According to mBJ, ordered IrAsSe$_{0.75}$S$_{0.25}$ [R3] has an electron effective mass m* of 0.89 m₀.
According to PBEsol+DMFT, CoB [Pnma] (ε$_{biax}$ = -3% in the (010) plane) has a long-time d-shell moment in the paramagnet (maximum over sites) of 0.043 Bohr magnetons, a maximum instantaneous local moment of a d shell of 1.389 Bohr magnetons and an effective mass enhancement of 1.259.